DFT results

1. Mo3 Ta1 W2 [#123]: DFT-HSE06 E$_f$ -0.11 eV per atom
2. F6 Li2 Na1 Zn1 [#225]: WC E$_f$ -2.12 eV per atom
3. Au2 In2 Y1 [#139]: MS2 (remark: doubtful: it includes the strain energy of another functional's geometry) E$_f$ -0.56 eV per atom
4. C4 Mo1 Nb2 Ta1 [#25]: PET-OMat-S (machine-learned potential) E$_f$ -0.39 eV per atom
5. Al3 Ni2 Rh1 [#123]: r²SCAN-L E$_f$ -0.79 eV per atom
6. Fe2 Ni1 W1 [#123]: AM05 (remark: doubtful: it includes the strain energy of another functional's geometry) E$_f$ -0.02 eV per atom
7. Lu2C3N6 [R-3c]: DFT-r2SCAN E$_f$ -0.95 eV per atom
8. Be1 Se4 Zn3 [#6]: PET-OMat-S (machine-learned potential) E$_f$ -0.71 eV per atom
9. F1 Li2 O2 Rh1 [#164]: DFT-PBEsol E$_f$ -1.83 eV per atom
10. Ba4 O1 P1 [#10]: MACE-MPA-0 (machine-learned potential) E$_f$ -1.18 eV per atom
11. O1 Sc1 Zr1 [#129]: DFT-r2SCAN E$_f$ -2.10 eV per atom
12. Pt5 Ti1 [#65]: DFT-HSE06 E$_f$ -0.73 eV per atom
13. Cl4 O4 Sc3 V1 [#42]: rVV10 E$_f$ -2.86 eV per atom
14. N2 P1 Rb1 [#227]: rVV10 E$_f$ -0.51 eV per atom
15. Al1 As1 In3 N3 [#6]: DFT (LDA) (remark: doubtful: it includes the strain energy of another functional's geometry) E$_f$ -0.26 eV per atom
16. Al1 Fe2 Ge1 [#123]: PET-OMat-S (machine-learned potential) E$_f$ -0.21 eV per atom
17. ordered CaAl$_{0.5}$Ga$_{0.5}$TaO$_5$ [#5]: r²SCAN+D3(BJ) (remark: doubtful: it includes the strain energy of another functional's geometry) E$_f$ -3.15 eV per atom
18. Bi2 Ge2 Se5 [#160]: rVV10 E$_f$ -0.30 eV per atom
19. Ba1 Pb1 S2 [#6]: r²SCAN+SOC (remark: doubtful: it includes the strain energy of another functional's geometry) E$_f$ -1.52 eV per atom
20. rhombohedral LaCuO$_3$: DFT-r2SCAN E$_f$ -2.25 eV per atom
21. Ga2 Ge2 Se5 [#160]: DFT (LDA) (remark: doubtful: it includes the strain energy of another functional's geometry) E$_f$ -0.31 eV per atom
22. BaSr2CaTe4 [P2/m]: MACE-MPA-0 (machine-learned potential) E$_f$ -1.73 eV per atom
23. ordered K$_{0.5}$Li$_{0.5}$SnBr$_3$ [#146]: DFT-PBEsol E$_f$ -1.23 eV per atom
24. C1 Mo2 Zn2 [#194]: DFT-PBEsol E$_f$ 0.05 eV per atom
25. Hf3 Pt1 Zn2 [#164]: PET-OMat-S (machine-learned potential) E$_f$ -0.43 eV per atom
26. MgHgZn2Te4 [P3m1]: DFT-PBEsol E$_f$ -0.42 eV per atom
27. Al2TeSe [C2]: DFT (LDA) E$_f$ -0.36 eV per atom
28. ordered K$_{0.5}$Rb$_{0.5}$IBr$_{0.5}$Cl$_{0.5}$ [#1]: DFT-r2SCAN E$_f$ -1.50 eV per atom
29. Au3 Ni3 Pd2 [#21]: DFT-PBEsol E$_f$ 0.07 eV per atom
30. Ga$_2$Te$_5$ (digallium pentatelluride) [#36]: DFT (LDA) (remark: doubtful: it includes the strain energy of another functional's geometry) E$_f$ -0.18 eV per atom
31. Ba2 Na1 Sr1 [#99]: PET-MAD-S 1.6 (machine-learned potential) E$_f$ 0.01 eV per atom
32. OsAlO4 [P21/c]: optPBE-vdW E$_f$ -2.00 eV per atom